DFT results

formula, symmetry, functional, work function [eV]
orthorhombic NaYB₈ (311) surface, Cmmm, r²SCAN, 4.19
rhombohedral dihafnium nitride (101̄4) surface, R3̄m, r²SCAN+rVV10, 3.62
hexagonal indium monotelluride (0001) surface, P6₃/mmc, r²SCAN+rVV10, 4.06
hexagonal Pd₃Pb₂Sb (112̄0) surface, P6₃/mmc, GGA-PBEsol, 4.47